compound  space group  system  theory  result
SiC  F-43m, cubic  B_C substitutional defect at a 90° Shockley partial with C core, Burgers vector 1/6⟨112⟩, line along ⟨110⟩, glide plane (111), core structure: glide set, with the double-period reconstruction, one defect per 12.3 Å of line  DFT-r2SCAN  shortest interatomic distance from B in the bulk crystal (charge state -1) 1.91 angstrom; Lowdin charge of B, bulk defect in charge state -1 -1.14 e
Zr  P63/mmc  interstitial B at the prismatic ⟨a⟩ edge dislocation, Burgers vector 1/3⟨11-20⟩, line along [0001], glide plane (1-100), one defect per 10.2 Å of line  DFT-PBEsol  B nearest-neighbour distance in bulk 2.32 angstrom; Löwdin charge of B in the bulk -0.78 e